First-principles data

At the r²SCANh level, Ag3AsS4 in Pmn21 shows a total (electronic + ionic) dielectric constant of 9.0.